Formula  Symmetry  Case  Functional  Remark  Result
monoclinic ordered Hf0.6Zr0.4S2  C2/m  under uniaxial strain of +2% in the [010] direction, other dimensions fixed  PET-OMat-S+D3(BJ) (machine-learned potential)  -  strain energy Es 3.523 meV atom⁻¹; uniaxial stress σ (positive in tension) 2.612 GPa
Co3Pt2Ni2  I4/mmm  -  EAM (force field)  -  mean atomic volume 12 A^3/atom
cubic ordered Ba0.5Sr0.5ZrO3  Fm-3m  -  optB88-vdW  -  formation energy per atom -3.7 eV/atom
AgBr  -  nanosheet  GGA-PBE  -  ionization potential 6.3 eV
CdCl2  -  nanosheet  SevenNet-0+D3(BJ) (machine-learned potential)  without LO-TO splitting  highest-frequency Γ mode without LO–TO splitting 202 cm-1
orthorhombic Tm2Pt6Ni2P  Amm2  -  GGA-PBE  -  lattice parameter a 4.251 Å; cell length b 15.97 Å; c 5.422 Å
monoclinic InGa5N6  Cm  -  GFN1-xTB (tight binding)  -  mean atomic volume 14 A^3/atom
monoclinic Al3P2As  Cc  -  MACE-MPA-0+D3(BJ) (machine-learned potential)  without LO-TO splitting  highest-frequency Γ mode without LO–TO splitting 426 cm-1